DFT results

Formula & Case & Method & Remark & Result \\
\hline
a-HfO2 with an OH site density of 6.7 sites/nm² & (cyclopentadienyl)indium adsorbed, 1.19 nm² cell & transition-state theory on r²SCAN+rVV10 & not checked against measurements; one patch of a glass that a learned potential made & Arrhenius E_des for intact molecular desorption at 250 °C 0.75 eV; log10 A (s⁻¹), molecular desorption, 250 °C 15.9; log10 of the molecular desorption rate constant in s⁻¹ at 150 °C 6.9; log10 of the molecular desorption rate constant in s⁻¹ at 250 °C 8.7; log10 of the molecular desorption rate constant in s⁻¹ at 350 °C 9.8; log10 of the molecular desorption rate constant in s⁻¹ at 450 °C 10.6 \\
dried a-SiO2 substrate with strained Si exposed at the surface and free OH at 1.4 groups/nm² & reaction [C6H5N]H* + Hf(NMe2)4 → [C6H5N]Hf(NMe2)3* + HNMe2 (Hf(NMe2)4 = tetrakis(dimethylamido)hafnium) at a full inhibitor layer of aniline (bound by aniline → C6H6N* + H*; 1.4 per nm²), 1.45 nm² cell, gas at 10 Pa & transition-state theory on HSE06-D3(BJ)//r²SCAN+rVV10 & not checked against measurements; a higher saddle may lie on the way; an unconfirmed saddle; one patch of a glass that a learned potential made; the slab has a lower form; with estimated vibrations & log10 of the net rate per site in s⁻¹ at 150 °C, for this reaction in the absence of competing ones -4.6; log10 of the net rate per site in s⁻¹ at 250 °C, for this reaction in the absence of competing ones -2.9; log10 of the net rate per site in s⁻¹ at 350 °C, for this reaction in the absence of competing ones -3.2 \\
clean Ru(0001) & reaction Cu(hfac)2 → Cu(hfac)* + hfac* (Cu(hfac)2 = bis(hexafluoroacetylacetonato)copper) at a full inhibitor layer of aniline (bound by aniline → C6H6N* + ½ H2; 1.9 per nm²), 1.57 nm² cell & rev-vdW-DF2//r²SCAN+rVV10 & not checked against measurements & ΔE_rxn (separated reactants → adsorbed products) -2.78 eV \\
clean TiN(100) surface & reaction Mo(cht)(CO)3 → Mo(cht)(CO)2* + CO* (and then CO leaves to the gas; Mo(cht)(CO)3 = tricarbonyl(cycloheptatriene)molybdenum) at a full inhibitor layer of pyridine (bound by pyridine → C5H4N* + ½ H2; 4.5 per nm²), less one molecule per cell,, 1.78 nm² cell & r²SCAN+rVV10 & a spectator ligand has slipped on or left its metal; an unconfirmed saddle & transition-state Bader charge of the reacting Ti atom 1.96 e; transition-state Bader charge of the reacting Mo atom 1.38 e; transition-state Bader charge of the reacting C atom 1.02 e \\
amorphous Al2O3 with 7.2 OH per nm², carrying the product of O-H* + CoCp2 → O-Co(C5H5)* + CpH & reaction Co(C5H5)* + H2 → CoH* + CpH, 1.11 nm² cell & HSE06-D3(BJ)//r²SCAN+rVV10 & not checked against measurements; a spin crossing wasn't calculated; its electronic state is in doubt; one patch of a glass that a learned potential made; the precursor's own reaction is doubtful; the reference surface isn't in its lowest form; the reference surface relaxed to a lower form; the slab has a lower form; the surface rearranged as it relaxed & transition-state energy referenced to the reactants at infinite separation 1.32 eV \\
W-terminated WC(0001), bare & reaction Ru(tmm)(CO)3 → Ru(tmm)(CO)2* + CO* (Ru(tmm)(CO)3 = tricarbonyl(trimethylenemethane)ruthenium) at a full inhibitor layer of aniline (bound by aniline → C6H6N* + ½ H2; 3.4 per nm²), less one molecule per cell,, 0.88 nm² cell, gas at 10 Pa & transition-state theory on optB88-vdW//r²SCAN+rVV10 & not checked against measurements; a higher saddle may lie on the way; a spectator ligand has slipped on or left its metal; the layer has a lower form; the product can fall back, so it assumes a further step that takes 1 s; with estimated vibrations & log10 of the net rate per site in s⁻¹ at 150 °C, for this reaction in the absence of competing ones 3.8; log10 of the net rate per site in s⁻¹ at 250 °C, for this reaction in the absence of competing ones 3.3; log10 of the net rate per site in s⁻¹ at 350 °C, for this reaction in the absence of competing ones 2.0 \\
clean W(110) & reaction [C3H2N2]H* + Hf(NMe2)4 → [C3H2N2]Hf(NMe2)3* + HNMe2 (Hf(NMe2)4 = tetrakis(dimethylamido)hafnium) at a full inhibitor layer of imidazole (bound by imidazole → C3H3N2* + ½ H2; 6.1 per nm²), 1.48 nm² cell, gas at 10 Pa & transition-state theory on rev-vdW-DF2//r²SCAN+rVV10 & not checked against measurements; with estimated vibrations & log10 of the net rate per site in s⁻¹ at 150 °C, for this reaction in the absence of competing ones -16.5; log10 of the net rate per site in s⁻¹ at 250 °C, for this reaction in the absence of competing ones -14.7; log10 of the net rate per site in s⁻¹ at 350 °C, for this reaction in the absence of competing ones -13.4 \\
a-Si3N4 with 4.3 NH2/nm² and 4.3 NH/nm² & MoO2Cl2 adsorbed on a full inhibitor layer of octylphosphonic acid (bound by OctPO3H2 + NH2* → PC8H18O3* + NH3; 4.3 per nm²), less one molecule per cell,, 1.16 nm² cell & ωB97M-V//r²SCAN+rVV10 & not checked against measurements; one patch of a glass that a learned potential made; the reference layer relaxed to a lower form; the slab has a lower form & ΔE_ads for the molecularly adsorbed state (negative = stable) -0.59 eV \\